{"compound": "AlMg₂AgTe₄", "space_group": "No. 82", "system": "temperature: 300, grain: 20", "method": "r2SCAN", "lattice thermal conductivity in its best direction at 300 K by the Boltzmann equation in r2SCAN [W/(m K)]": 3.10, "mean lattice thermal conductivity with one isotope of each element at 300 K by the Boltzmann equation in r2SCAN [W/(m K)]": 2.98, "share of the heat-carrying phonons' scattering that is by four-phonon collisions at 300 K by the Boltzmann equation in r2SCAN [%]": 23.4, "free path beyond which half of the heat is carried at 300 K by the Boltzmann equation in r2SCAN [nm]": 110.4, "lattice thermal conductivity along a at 300 K by the Boltzmann equation in r2SCAN [W/(m K)]": 3.10, "lattice thermal conductivity along b at 300 K by the Boltzmann equation in r2SCAN [W/(m K)]": 3.10}
{"compound": "SnHg₂SiP₄", "space_group": "No. 82", "method": "r2SCANh", "formation energy [eV/atom]": -0.08}
{"compound": "wolframite-type ferrous tungstate", "method": "r2SCAN+U with independent particles and r2SCAN+U's gap", "spread of the onset of absorption between polarisations [eV]": 0.13, "electronic permittivity by independent particles": 5.61, "absorption coefficient at 589 nm [per μm]": 1.28, "limiting solar efficiency of a film 30 nm thick [%]": 3.9}
{"compound": "Y₂TeSe₂", "space_group": "No. 71", "method": "ensemble Monte Carlo (on r2SCAN's valleys corrected by HSE06)", "drift velocity of electrons at 100 kV/cm [10⁷ cm/s]": 0.70}
{"compound": "ZrMg₂O₄", "space_group": "No. 12", "method": "r2SCAN", "bulk modulus [GPa]": 140}
{"compound": "Si3C", "space_group": "P-4m2", "method": "time-dependent r2SCAN", "main peak of electron energy loss by TDDFT [eV]": 19.0}
{"compound": "layered monoclinic germanium(IV) selenide", "method": "r2SCAN+rVV10", "bulk modulus [GPa]": 14}
{"compound": "MnTb₂C₄", "space_group": "No. 72", "method": "r2SCAN", "volume [Å³/atom]": 13.5}
{"compound": "ZnRh₄Si₂", "space_group": "No. 123", "system": "(111) slab", "method": "r2SCAN", "surface energy [J/m2]": 2.02}
{"compound": "ZnHgSeS", "space_group": "No. 160", "method": "HSE06", "lattice thermal conductivity in its best direction at 300 K by the Boltzmann equation in HSE06 [W/(m K)]": 3.79}
{"compound": "Nb₂ZrC₃", "space_group": "No. 164", "method": "r2SCAN", "redness a* less yellowness b*": 10.1}
{"compound": "Co₃Cu₃Te₂O₁₂", "space_group": "No. 148", "method": "r2SCAN+U", "density [g/cm³]": 6.14, "energy above competing phases [meV/atom]": -6}
{"compound": "Fe₄MnB₂P", "space_group": "No. 140", "method": "r2SCAN", "bulk modulus [GPa]": 193}
{"compound": "BaPtZn2", "space_group": "Cmcm", "method": "r2SCAN", "formation energy [eV/atom]": -0.60}
{"compound": "Cr₃V₃Si₂", "space_group": "No. 155", "method": "r2SCAN", "formation energy [eV/atom]": -0.39}
{"compound": "AlInAu", "space_group": "No. 216", "system": "spin-orbit: if heavy", "method": "the Boltzmann equation for a metal (r2SCAN, scaled by Ziman's formula, with PBEsol's spin-orbit correction)", "phonon-limited resistivity at 77 K by Ziman's formula in r2SCAN, with any correction for spin-orbit coupling [μΩ cm]": 1.32}
{"compound": "Zn₃CdS₄", "space_group": "No. 31", "method": "phonons at Γ and the response to a field (r2SCAN)", "static permittivity, as AMSET was given it": 8.7, "polar phonon's effective energy [meV]": 40}
{"compound": "Bi₂GaBa", "space_group": "No. 139", "method": "r2SCAN+rVV10", "density [g/cm³]": 7.93, "energy above competing phases [meV/atom]": 78, "cohesive energy [eV/atom]": 3.15, "states at Fermi level [per eV per atom]": 0.31}
{"compound": "AlScCaSiO₆", "space_group": "No. 14", "method": "r2SCAN", "density [g/cm³]": 3.35, "energy above competing phases [meV/atom]": 11, "cohesive energy [eV/atom]": 6.59}
{"compound": "L10 PtNi", "system": "(001) slab", "method": "r2SCAN+rVV10", "surface energy [J/m2]": 2.77}
{"compound": "AlW₂B₂", "space_group": "No. 65", "system": "spin-orbit: if heavy", "method": "the Boltzmann equation for a metal (r2SCAN, scaled by Ziman's formula, with PBEsol's spin-orbit correction)", "phonon-limited resistivity at 77 K by Ziman's formula in r2SCAN, with any correction for spin-orbit coupling [μΩ cm]": 1.45}
{"compound": "BaZnSb2", "space_group": "I4/mmm", "method": "r2SCAN", "volume [Å³/atom]": 30.4}
{"compound": "NbSe₅", "space_group": "No. 12", "method": "r2SCAN, for the best-conducting or the mean polarisation", "remark": "above a zero of ε1 at 7.75 eV that is too damped to count", "energy of the lowest plasmon for the best-conducting or the mean polarisation [eV]": 19.87}
{"compound": "AsSe₂", "space_group": "No. 5", "method": "Boltzmann equation in r2SCAN+rVV10", "share of the lattice thermal conductivity that is tunnelling between modes at 300 K by the Boltzmann equation in r2SCAN [%]": 10.93, "ratio of the best direction's lattice thermal conductivity to the worst's at 300 K by the Boltzmann equation in r2SCAN": 5.16, "lattice thermal conductivity in r2SCAN with dispersion forces at 300 K in the worst direction [W/(m K)]": 0.281, "mean width of the phonons, as a share of their frequency, in r2SCAN with dispersion forces at 300 K [%]": 2.3, "mean lattice thermal conductivity at 300 K by the Boltzmann equation in r2SCAN [W/(m K)]": 1.00}
{"compound": "AlIn₂P₃", "space_group": "No. 119", "method": "PBEsol, with the gap widened to HSE06's", "electronic permittivity with the gap widened to HSE06's": 8.8, "static permittivity with the gap widened to HSE06's": 11.5}
{"compound": "orthorhombic zinc silicon nitride", "space_group": "No. 33", "system": "(210) slab", "method": "r2SCAN", "surface energy [J/m2]": 2.23}
{"compound": "GeSb4Se4", "space_group": "P-3m1", "method": "r2SCAN+rVV10", "shear modulus [GPa]": 22, "Young's modulus [GPa]": 55}
{"compound": "Cu₂Ni₅Nb", "space_group": "No. 139", "method": "OFR2", "volume [Å³/atom]": 11.5}
{"compound": "Ga₂SiTe", "space_group": "No. 122", "method": "HSE06", "complexity factor of the electrons in HSE06": 3.7, "electron mass in HSE06, in the lightest direction [mₑ]": 0.31, "electron mass in HSE06, in the heaviest direction [mₑ]": 0.72, "least vertical distance from the electrons' band to the next, near its edge, in HSE06 [eV]": 0.00, "assured complexity factor of the electrons in HSE06": 3.1, "assured density-of-states mass of the electrons in HSE06 [mₑ]": 0.64}
{"compound": "Fe₄DyB", "space_group": "No. 191", "method": "r2SCAN", "remark": "4f moments left out", "magnetic moment [μB/atom]": 1.40}
{"compound": "AlGa₃La₃", "space_group": "No. 44", "method": "r2SCAN+rVV10, from the optical spectrum", "plasma energy of the free electrons [eV]": 2.11}
{"compound": "BeAg₂SiTe₄", "space_group": "No. 82", "method": "perturbation theory (r2SCAN)", "electronic permittivity, as AMSET was given it": 9.1}